DFT results

According to HISS, a complex of an interstitial F atom and an interstitial H atom in wurtzite gallium(III) nitride (P6$_3$mc, hexagonal) (net spin 0 μB at charge +2 and 1 μB at charge +1) (remark: the same atoms are lower as another defect; a lower electronic state was found; it has rearranged away from the named sites; one vibration describes it poorly; the carrier changes its orbital on the way; such barriers missed their lab check, and real ones can be far lower) has a classical capture barrier from the configuration-coordinate curves (hole capture at charge +1) of 0.68 eV.